Ta2RhPd (P4/mmm); SOGGA11; density of electronic states g(E) within roughly 0.2 eV on either side of the Fermi level: 0.815 states/eV per atom; mean magnitude of the group velocity on the Fermi surface: 4.654 10⁵ m/s; direction-averaged ω_p: 6.086 eV; in-plane Drude plasma frequency: 6.209 eV; intraband plasma energy for polarisation parallel to the c axis: 5.833 eV; direction-averaged resistivity scaling figure of merit (ρ_0λ): 7.322 10⁻¹⁶ Ω m²